Computed values

r2SCAN+rVV10 gives Se-substitutional Ge in freestanding ML 2H-WSe$_{2}$ (remark: such values missed their lab check) a (-/2-) CTL above the VBM of 1.97 eV, a (-/2-) CTL below the CBM of -0.27 eV and a (-1/-2) transition level referenced to vacuum of -3.38 eV. DFT-r2SCAN predicts that interstitial Au in amorphous As$_{2}$Se$_{3}$ (averaged over the lowest-energy site in each cell) (remark: not checked against measurements; a learned potential made the glass; the guest binds to a flaw of the glass in some cells) has a (+/-) CTL above the VBM of 0.65 eV. dielectric-dependent range-separated hybrid r2SCAN gives an adatom of H on free-standing monolayer WS2 (2H) under 2% biaxial compression (remark: such values missed their lab check) an acceptor ionization energy (0/-) of 2.35 eV, a (0/-) CTL below the CBM of 0.77 eV and a (0/-1) transition level referenced to vacuum of -4.01 eV. rev-vdW-DF2 gives S-substitutional Si in freestanding ML 2H-MoS$_{2}$ (remark: such values missed their lab check) an acceptor ionization energy (0/-) of 0.87 eV, a (0/-) CTL below the CBM of 0.86 eV, a (0/-1) transition level referenced to vacuum of -5.29 eV, a (-/2-) CTL above the VBM of 2.22 eV, a (-/2-) CTL below the CBM of -0.50 eV and a (-1/-2) transition level referenced to vacuum of -3.94 eV. G0W0@r2SCAN + r2SCAN relaxation energies predicts that selenium replacing oxygen in O2 Zr1 in #137 (remark: an unsure finite-size correction; the host's gap may be too narrow; not converged with the cell's size; not checked against measurements) has a (6+/2+) CTL above the VBM of 2.38 eV. DD-RSH-CAM gives boron in an interstitial position in O3 W1 in #14 (remark: a lower state may be missing; a less sure level; not converged with the cell's size; this method missed its lab check) a (3+/2+) CTL above the VBM of 2.64 eV, a (3+/2+) CTL below the CBM of 1.23 eV, a (2+/+) CTL above the VBM of 3.44 eV and a (2+/+) CTL below the CBM of 0.43 eV. DFT-r2SCAN predicts that interstitial oxygen in amorphous indium gallium zinc oxide (In:Ga:Zn = 2:1:2) (at a site where it rests at charge 0 as a peroxide ion, with O bonded to Ga at 1.88 Å, Zn at 2.01 Å, and O bonded to In at 2.12 Å, Zn at 2.16 Å, In at 2.50 Å) (remark: a learned potential made the glass; not checked against measurements, and a related check on crystals missed; one site in one model) has a (0/2-) CTL above the VBM of 0.56 eV. HISS gives interstitial Au in beta-Si3N4 in P63/m (net spin 0 μB at charge +1 and 1 μB at charge 0) (remark: this method missed its lab check) a (+/0) CTL above the VBM of 3.94 eV and a donor ionization energy (+/0) of 2.68 eV. DD-r2SCAN predicts that the nitrogen self-interstitial paired with germanium replacing aluminum in wurtzite AlN (lowest-energy configuration for each charge state) (remark: not checked against measurements) has a (+/0) CTL above the VBM of 2.41 eV, a linear pressure coefficient of ε(+1/0) − E$_{VBM}$ of -8 meV/GPa and a pressure coefficient of E$_{C}$ − ε(+1/0) of 52 meV/GPa. dielectric-dependent range-separated hybrid r2SCAN gives Zr-for-S substitution in a freestanding 1T-phase ZrS$_{2}$ monolayer (remark: the same atoms are lower as another defect; such values missed their lab check) a (+/0) CTL above the VBM of 2.16 eV, a donor ionization energy (+/0) of 0.69 eV, a (+1/0) transition level referenced to vacuum of -5.34 eV, an acceptor ionization energy (0/-) of 2.32 eV, a (0/-) CTL below the CBM of 0.54 eV and a (0/-1) transition level referenced to vacuum of -5.19 eV. DD-r2SCAN gives carbon in an interstitial position paired with a substitutional nitrogen atom in diamond cubic Si (lowest-energy configuration for each charge state) a (+/0) CTL above the VBM of 0.34 eV, a linear pressure coefficient of ε(+1/0) − E$_{VBM}$ of -13 meV/GPa and a pressure coefficient of E$_{C}$ − ε(+1/0) of -4 meV/GPa. DFT-HSE06 gives magnesium in an interstitial position in cubic Y$_{2}$O$_{3}$ in #206 (remark: a lower state may be missing; the host's gap may be too narrow; this method missed its lab check) a (2+/+) CTL above the VBM of 4.75 eV, a (2+/+) CTL below the CBM of 0.91 eV, a (+/0) CTL above the VBM of 4.99 eV and a donor ionization energy (+/0) of 0.67 eV. G0W0@r2SCAN + r2SCAN relaxation energies predicts that S on F's site in rutile MgF2 in P42/mnm (remark: an unsure finite-size correction; a charge may not be stable; the host's gap may be too narrow; not converged with the cell's size; not checked against measurements) has a (2+/+) CTL above the VBM of 4.41 eV. r2SCAN+rVV10+SOC gives Hf adatom on freestanding monolayer 1T-PtSe$_{2}$ (remark: the same atoms are lower as another defect; such values missed their lab check) a (+/0) CTL above the VBM of -0.05 eV, a donor ionization energy (+/0) of 1.45 eV and a (+1/0) transition level referenced to vacuum of -5.80 eV. DFT-HSE06 predicts that bismuth replacing indium in ZB InAs (remark: spin-orbit coupling matters here, and is left out; a charge may not be stable; a lower state may be missing; this method missed its lab check) has a (2+/+) CTL above the VBM of 0.17 eV and a (2+/+) CTL below the CBM of 0.26 eV. DD-RSH-CAM gives arsenic replacing gallium in corundum-type Ga$_{2}$O$_{3}$ (remark: the host's gap may be too wide) a (2+/0) CTL above the VBM of 4.56 eV and a (2+/0) CTL below the CBM of 1.34 eV.